DFT results

[r2SCAN] La8RuAg2 (space group C2/m, #12): nearest neighbours (La–Ru) = 2.67 Å, nearest neighbours (La–Ag) = 3.13 Å, nearest neighbours (La–La) = 3.35 Å
[r2SCAN] NaCm3SiS7 (space group P6_3, #173): nearest neighbours (Si–S) = 2.10 Å, nearest neighbours (Na–S) = 2.71 Å, nearest neighbours (Cm–S) = 2.84 Å
[r2SCAN+rVV10] Na4BaCl6 (space group Cmcm, #63): nearest neighbours (Na–Cl) = 2.70 Å, nearest neighbours (Ba–Cl) = 3.04 Å
[r2SCAN] BaIn2Sn2 (space group I4/mmm, #139): nearest neighbours (In–Sn) = 2.83 Å, nearest neighbours (Ba–Sn) = 3.81 Å
[r2SCAN+rVV10] La2GdSb3 (space group P-3m1, #164): nearest neighbours (Gd–Sb) = 3.15 Å, nearest neighbours (La–Sb) = 3.25 Å
[r2SCAN] LiNpRh2 (space group P4/mmm): nearest neighbours (Li–Rh) = 2.79 Å, nearest neighbours (Np–Rh) = 2.79 Å
[r2SCAN+rVV10] HgH2SeBr2 (space group Cmc2_1, #36): nearest neighbours (H–Se) = 1.49 Å, nearest neighbours (H–Br) = 2.50 Å, nearest neighbours (Hg–Se) = 2.66 Å
[r2SCAN] NiIr3Ge4 (space group Pm, #6): nearest neighbours (Ni–Ge) = 2.43 Å, nearest neighbours (Ir–Ge) = 2.44 Å
[r2SCAN+rVV10] LaSn3Se6 (space group P2_1/m, #11): nearest neighbours (Sn–Se) = 2.62 Å, nearest neighbours (La–Se) = 3.05 Å
[r2SCAN+rVV10] C16H11F3N2O3 (space group P-1, #2): nearest neighbours (C–C) = 1.38 Å
[r2SCAN+rVV10] RbCrP2Se3S4 (space group C2, #5): nearest neighbours (P–S) = 2.02 Å, nearest neighbours (P–Se) = 2.17 Å, nearest neighbours (Cr–S) = 2.41 Å, nearest neighbours (Rb–S) = 3.45 Å
[r2SCAN] Sr2MnRh3Ge4 (space group P-4m2): nearest neighbours (Rh–Ge) = 2.49 Å, nearest neighbours (Mn–Ge) = 2.53 Å, nearest neighbours (Sr–Ge) = 3.29 Å